First-principles data

Q: What does HSE give for Zn substituting for Ag (site 1 of 3) in SrAg6As2 (space group P4/mmm) (1 in 24)?
A: The ΔE_sub is -0.09 eV.

Task: estimate the r²SCAN result for Sr3Ca5Ni2S12 (space group R32).
Answer: atomic volume 22.0 A^3/atom

Q: What does WC give for ZnSe2 (space group Fm-3m)?
A: The D(E) averaged from about 0.4 eV below to about 0.4 eV above EF is 0.597 states/eV per atom.

Task: estimate the MACE-MPA-0+D3(BJ) (machine-learned potential) result for In6Ga2Te5SeS2 (space group Cm).
Answer: atomic volume 31.1 A^3/atom

Task: estimate the r²SCAN result for Zr3Mo3N4 (space group R32).
Answer: a-axis lattice constant 5.296 angstrom and cell parameter along the c axis 15.71 angstrom

Task: estimate the HSE06+D3(BJ) result for a 2D sheet of TaMo3ReS10 (space group Cm) (2 monolayers).
Answer: theoretical minimum direct band gap 1.163 eV

Task: estimate the r²SCAN result for a (001) film of NiSi (about 8 Å thick, with Pd for the outermost Ni).
Answer: work function Φ 4.62 eV

Q: What does optB88-vdW give for the neutral Sb vacancy in Mg2ScSbO6 (space group R3) (pure-element reservoirs, 40-atom supercell) (remark: doubtful: it includes the strain energy of another functional's geometry)?
A: The formation enthalpy is 12.53 eV.